{"formula": "Pr2WC2", "sg": "P42/mnm", "xc": "DFT-r2SCAN", "enthalpy of formation [eV/atom]": -0.3}
{"formula": "Al3Si", "sg": "Pm-3m", "xc": "DFT-r2SCAN", "current spin polarisation (positive for majority spin) [%]": 0.00, "minimum plasma frequency over all directions [eV]": 11.97, "ω_p (maximum over directions) [eV]": 11.97, "ρλ figure of merit [10⁻¹⁶ Ω m²]": 5.2, "resistivity times electron mean free path along the axis where the product is smallest [10⁻¹⁶ Ω m²]": 5.2, "ρ × λ (worst-case axis) [10⁻¹⁶ Ω m²]": 5.2}
{"formula": "Tl2CdGeTe4(100) surface", "sg": "I-42m", "xc": "DFT-r2SCAN", "surface energy σ [J/m²]": 0.2}
{"formula": "LiNi2Si", "sg": "Fm-3m", "xc": "DFT-r2SCAN", "average volume per atom [Å3/atom]": 10}
{"formula": "LiMgPtGe", "sg": "F-43m", "xc": "DFT-r2SCAN", "average volume per atom [Å3/atom]": 15}
{"formula": "monoclinic LaPO4", "xc": "DFT-HSE06", "calculated bandgap [eV]": 7.5, "measured": "band gap = 8.7 eV"}
{"formula": "CaO3", "sg": "Aea2", "xc": "DFT-r2SCAN", "bulk elastic modulus [GPa]": 81}
{"formula": "vasilite (Pd16S7)", "xc": "DFT-r2SCAN", "electrical resistivity of a square nanowire 8 nm wide at 300 K (r2SCAN, with any SOC correction) [μΩ cm]": 224.2, "Drude momentum relaxation time of electrons at 300 K in r2SCAN, with any spin-orbit coupling correction included [fs]": 7.3, "phonon-limited resistivity at 77 K from the Ziman formula (r2SCAN, including any spin-orbit correction) [μΩ cm]": 34.52, "ω_p (r2SCAN + SOC correction, if any) [eV]": 1.89, "phonon-limited (1/ρ)(dρ/dT) at T = 300 K [% per K]": 0.357, "resistivity anisotropy ρ_max/ρ_min (r2SCAN, with any spin-orbit correction)": 1.00}
{"formula": "chalcopyrite ZnSiAs2", "xc": "Boltzmann equation in r2SCAN", "coherence fraction κ_C/(κ_P + κ_C) at 300 K from r2SCAN BTE calculations [%]": 1.00, "κ_L anisotropy (max/min) at 300 K from the r²SCAN phonon BTE": 1.08, "300 K lattice thermal conductivity (LTC) in the lowest-κ direction from r2SCAN Boltzmann transport calculations [W/(m·K)]": 20.90, "r2SCAN Boltzmann-equation mean phonon linewidth relative to frequency at 300 K [%]": 0.50, "average κ_L (r2SCAN, 300 K) [W/(m·K)]": 22.0, "measured": "thermal conductivity = 14 W/(m K) (298 K)"}
{"formula": "sulvanite-type Cu3TaTe4", "xc": "an optimally tuned hybrid with spin-orbit coupling", "calculated bandgap [eV]": 1.9}
{"formula": "Gd3GaO6", "sg": "Cmc21", "xc": "r2SCAN, with HSE06's ε∞", "maximum phonon frequency ω_max at Γ (with NAC) [cm⁻¹]": 679, "birefringence Δn at zero frequency": 0.12}
{"formula": "Ag3SbSe4", "sg": "Pmn21", "xc": "DFT-HSE06", "calculated smallest direct band-gap energy E_g,dir [eV]": 0.87, "calculated electronic band gap E_g with SOC included [eV]": 0.84}
{"formula": "M'-YTaO4", "sg": "P2/c", "xc": "strained cells' stresses (r2SCAN)", "longitudinal (P-wave) modulus fed into AMSET [GPa]": 257}
{"formula": "SrIrAs2(010) surface", "sg": "Cmcm", "xc": "DFT-r2SCAN", "work function φ [eV]": 4.5}
{"formula": "YAlGeO5", "sg": "Pbam", "xc": "DFT-r2SCAN", "average volume per atom [Å3/atom]": 11}
{"formula": "Ba2LaAgF8(101) surface", "sg": "I4/mmm", "xc": "DFT-r2SCAN", "surface energy σ [J/m²]": 0.5}
{"formula": "TlGaSe2", "sg": "I4/mcm", "xc": "HSE06, with r2SCAN's spin-orbit correction", "calculated energy gap of the photodiode's absorbing layer [eV]": 0.72}
{"formula": "La2ZnO4", "sg": "Cmce", "xc": "DFT-r2SCAN", "G-modulus [GPa]": 63, "tensile modulus [GPa]": 163}
{"formula": "Sc7Cl12", "sg": "R3", "xc": "DFT-r2SCAN", "density [g cm⁻³]": 2.82, "energy relative to competing phases [meV atom⁻¹]": 22, "atomization energy per atom [eV/atom]": 4.40}
{"formula": "Ge3AsP2", "sg": "C2/m", "xc": "DFT-HSE06", "calculated bandgap [eV]": 1.1}
{"formula": "NaTaN2", "sg": "Fd-3m", "xc": "DFT-r2SCAN", "magnetic moment per atom [μB/atom]": 0.0}
{"formula": "Tl2ZnSnS4", "sg": "I-42m", "xc": "r2SCAN+rVV10", "G-modulus [GPa]": 17, "tensile modulus [GPa]": 45}
{"formula": "ordered Hg0.2Zn0.8Se", "sg": "R3m", "xc": "r2SCAN+rVV10", "enthalpy of formation [eV/atom]": -0.7}
{"formula": "hexagonal GaS", "xc": "r2SCAN+rVV10", "enthalpy of formation [eV/atom]": -0.8, "measured": "formation enthalpy = -1.08 eV/atom (298 K)"}
{"formula": "AgGaGeO4", "sg": "R3c", "xc": "r2SCAN, of the electrons alone, at long wavelengths", "birefringence Δn": 0.050, "index of refraction": 1.614}
{"formula": "Sr5Bi2Sb2(110) surface", "sg": "Cmce", "xc": "DFT-r2SCAN", "surface energy σ [J/m²]": 0.5}
{"formula": "HfPdAu2(001) surface", "sg": "Pmmn", "xc": "DFT-r2SCAN", "work function φ [eV]": 4.5}
{"formula": "alpha-MnSO4", "xc": "r2SCAN+U", "G-modulus [GPa]": 37, "tensile modulus [GPa]": 94}
{"formula": "Fe5Sn", "sg": "Cmmm", "xc": "r2SCAN+rVV10", "average volume per atom [Å3/atom]": 13}
{"formula": "Li2TcF6", "sg": "P42/mnm", "xc": "DFT-r2SCAN", "bulk elastic modulus [GPa]": 56}
{"formula": "Nd2Mo4O15", "sg": "P-1", "xc": "DFT-HSE06", "density [g cm⁻³]": 4.62, "energy relative to competing phases [meV atom⁻¹]": 12}
{"formula": "Pr5As4S", "sg": "I4/m", "xc": "DFT-r2SCAN", "average volume per atom [Å3/atom]": 28}